Simulation summary

Si(100)-(2×1), with one H on each dimer atom, etch step H2O2(g) → H2O (near the surface, with no covalent bond to it) + O (on its neighbour Si), with the surface's Si-Si parted (the first reaction of H2O2 near the C-Si dimer bond of (*Si)2(*SiH)CH; C in place of the reacting Si atom), 1.18 nm² cell by HSE06-D3(BJ)//r²SCAN+rVV10 (remark: not checked against measurements) -> reactant adsorption energy before reaction (negative means binding) -0.34 eV, ΔE_rxn (separated reactants → product) -1.91 eV
alpha-cristobalite SiO2 (101) surface, single silanol coverage 4.9 /nm², reaction O-WCl4* + SiH4 → O-WHCl3* + SiH3Cl (ligand swap with a co-reactant; following O-H* + WCl5 → O-WCl4* + HCl; the grafted W is bonded to one O and one OH of the surface), 1.63 nm² slab cell by RPBE//r²SCAN+rVV10 (remark: not checked against measurements) -> reactant adsorption energy (negative if bound) 0.12 eV, reaction energy from separated reactants to separated products -0.32 eV, ΔE_rxn from the separated reactants to the separated products, at the most favourable site found 0.02 eV, reaction energy to the adsorbed product state, referenced to the separated reactants, before desorption 0.11 eV, product desorption energy -0.42 eV
(10-10) surface of β-Si3N4 terminated by NH2 (4.5 nm⁻²) and NH (4.5 nm⁻²), etch step (*N)3Si(NH2) + HF(g) → (*N)3SiF + NH3(g) (HF replacing NH2), periodic slab with a lateral area of 1.32 nm² by HSE06-D3(BJ)//r²SCAN+rVV10 with a ωB97M-V cluster correction (remark: not checked against measurements) -> E_ads of the reactant (negative if bound) -0.76 eV, reaction energy from separated reactants to separated products -0.97 eV, E(adsorbed products) − E(separated reactants) -1.38 eV, desorption energy of the gas-phase product 0.42 eV
Si0.5Ge0.5(100)-(2×1) with one H per dimer atom, etch step (*Ge)2(*SiH)GeH + HCl(g) → (*Ge)2(*SiH)GeCl + H2(g) (HCl replacing H), lateral cell area of 1.22 nm² by r²SCAN+rVV10 (remark: not checked against measurements; one random arrangement of the alloy) -> reactant adsorption energy before reaction (negative means binding) -0.20 eV, reaction energy from the separated reactants to the separated products -0.70 eV, reaction energy to the adsorbed products, referenced to the separated reactants, excluding desorption -0.74 eV, E_des of the gaseous product 0.04 eV